First-principles data

Crystal, System, Method, Remark, "Change in transition-state energy from the clean surface, with both energies relative to the gas [eV]"
H2(ads) → 2 H(ads) on acac-covered Ru(0001) (2.5 ligands nm⁻²), "1.59 nm² cell, acac: acetylacetonate", RPBE//rev-vdW-DF2, the clean surface's cell may differ in width, -0.20
reaction MoH2Cp2* + H* → MoHCp2* + H2* on Mo(110) precovered with 4.6 H per nm², 1.75 nm² cell, optB88-vdW//rev-vdW-DF2, "the same calculation in rev-vdW-DF2 missed its lab check on clean surfaces' barriers; only an estimate, as no saddle converged; the clean surface's value is doubtful; the clean surface's cell may differ in width", -0.72